crystal  case  method  remark  initial-state O 1s binding-energy shift (relative to its element's mean in the defect-free film) [eV]  initial-state O 1s binding-energy shift (relative to the same atom without the defect) [eV]
amorphous InGaZnO4 (cooled at 270 K/ps)  O atom (bonded to 2 In and 1 Zn; 3.16 Å from the defect) at interstitial H (charge -1; as H on metal; nearest metals Zn at 1.7 Å, In at 1.8 Å, Ga at 3.0 Å, Zn at 3.0 Å and Ga at 3.5 Å)  r2SCAN  not checked against measurements; a learned potential made the glass; usually not the lowest form at this charge; without the cell's charged background, about 0.2 eV higher per unit of positive charge; with the core hole its sign may differ  -0.25  -0.06
amorphous phase of In-Ga-Zn-O with 2:1:1 cation stoichiometry  O atom (bonded to 4 In; 3.35 Å from the defect) at an O vacancy (charge 0; the missing O was bonded to 1 In, 1 Ga and 1 Zn; nearest metals Zn at 1.5 Å, Ga at 1.7 Å, In at 2.1 Å, Ga at 2.9 Å and Zn at 3.5 Å)  r2SCAN  not checked against measurements; a learned potential made the glass; with the core hole its sign may differ  0.03  0.01
amorphous phase of In-Ga-Zn-O with 4:1:1 cation stoichiometry  O atom (bonded to 3 In and 1 Ga; 3.52 Å from the defect) at interstitial H (charge -1; as H on metal; nearest metals Zn at 1.8 Å, In at 1.8 Å, In at 2.8 Å, Ga at 2.9 Å and In at 3.0 Å)  r2SCAN  not checked against measurements; a learned potential made the glass; usually not the lowest form at this charge; without the cell's charged background, about 0.2 eV higher per unit of positive charge; with the core hole its sign may differ  -0.06  -0.10
amorphous In-Ga oxide (In:Ga = 3:1)  O atom (bonded to 1 In and 2 Ga; 3.00 Å from the defect) at an O vacancy holding two H (charge 0; as two H on metals; the missing O was bonded to 1 In and 2 Ga; nearest metals Ga at 1.9 Å, Ga at 2.0 Å, In at 2.3 Å, In at 3.2 Å and Ga at 3.2 Å)  r2SCAN  not checked against measurements; a learned potential made the glass; with the core hole its sign may differ  -0.12  0.01
amorphous In-Zn oxide (In:Zn = 1:1)  O atom (bonded to 3 In and 1 Zn; 3.14 Å from the defect) at interstitial H (charge -1; as a hydroxyl; nearest metals In at 2.6 Å, In at 2.6 Å, Zn at 2.7 Å, In at 2.7 Å and Zn at 2.7 Å)  r2SCAN  not checked against measurements; a learned potential made the glass; the structure isn't a minimum in HSE06; it may ionize in a larger cell; metals trap two of the electrons, and in HSE06 such forms are almost never as stable as charge +1; includes a lasting rearrangement of the glass; without the cell's charged background, about 0.2 eV higher per unit of positive charge; with the core hole its sign may differ  0.54  0.24
amorphous phase of In-Ga-Zn-O with 1:2:1 cation stoichiometry  O atom (bonded to 2 Ga and 2 Zn; 3.03 Å from the defect) at an O vacancy (charge 0; the missing O was bonded to 3 Ga; nearest metals Ga at 1.6 Å, Ga at 1.6 Å, Ga at 2.4 Å, Ga at 3.2 Å and Zn at 3.4 Å)  r2SCAN  not checked against measurements; a learned potential made the glass; with the core hole its sign may differ  0.26  0.01
amorphous In-Zn-O with In:Zn = 1:3  O atom (bonded to 2 In and 2 Zn; 3.61 Å from the defect) at an O vacancy (charge 0; the missing O was bonded to 1 In and 3 Zn; nearest metals Zn at 1.7 Å, In at 1.9 Å, Zn at 2.1 Å, Zn at 2.4 Å and Zn at 3.2 Å)  r2SCAN  not checked against measurements; a learned potential made the glass; it may ionize in a larger cell; with the core hole its sign may differ  -0.20  0.01
amorphous In-Zn-O with In:Zn = 2:1  O atom (bonded to 4 In; 2.82 Å from the defect) at interstitial H (charge +1; as a hydroxyl; nearest metals Zn at 2.4 Å, In at 2.7 Å, In at 2.7 Å, Zn at 2.8 Å and In at 2.9 Å)  r2SCAN  not checked against measurements; a learned potential made the glass; includes a lasting rearrangement of the glass; without the cell's charged background, about 0.2 eV higher per unit of positive charge; with the core hole its sign may differ  0.14  -0.01
amorphous In-Ga-Zn oxide (In:Ga:Zn = 1:1:4)  O atom (bonded to 2 Ga and 1 Zn; 2.80 Å from the defect) at an O vacancy holding two H (charge 0; as two H on metals; the missing O was bonded to 1 Ga and 2 Zn; nearest metals Zn at 1.8 Å, Zn at 1.9 Å, Ga at 2.4 Å, Zn at 3.3 Å and Ga at 3.3 Å)  r2SCAN  not checked against measurements; a learned potential made the glass; with the core hole its sign may differ  0.32  0.18
amorphous In2O3 (a-In2O3)  O atom (bonded to 4 In; 3.61 Å from the defect) at an O vacancy (charge +2; the missing O was bonded to 3 In; nearest metals In at 2.1 Å, In at 2.1 Å, In at 2.3 Å, In at 3.5 Å and In at 3.6 Å)  r2SCAN  not checked against measurements; a learned potential made the glass; includes a lasting rearrangement of the glass; without the cell's charged background, about 0.2 eV higher per unit of positive charge; with the core hole its sign may differ  0.14  -0.23
amorphous phase of In-Ga-Zn-O with 1:3:6 cation stoichiometry  O atom (bonded to 4 Zn; 2.79 Å from the defect) at interstitial H (charge -1; as H on metal; nearest metals Zn at 1.6 Å, Zn at 1.7 Å, Zn at 2.7 Å, Zn at 3.0 Å and Zn at 3.0 Å)  r2SCAN  not checked against measurements; a learned potential made the glass; usually not the lowest form at this charge; without the cell's charged background, about 0.2 eV higher per unit of positive charge; with the core hole its sign may differ  -0.16  -0.16
amorphous In-Ga-Zn oxide (In:Ga:Zn = 2:1:2)  O atom (bonded to 1 Ga and 2 Zn; 3.53 Å from the defect) at an O vacancy (charge 0; the missing O was bonded to 1 In, 1 Ga and 2 Zn; nearest metals Zn at 1.5 Å, Ga at 1.7 Å, In at 1.9 Å, Zn at 2.6 Å and Zn at 3.6 Å)  r2SCAN  not checked against measurements; a learned potential made the glass; with the core hole its sign may differ  -0.37  0.03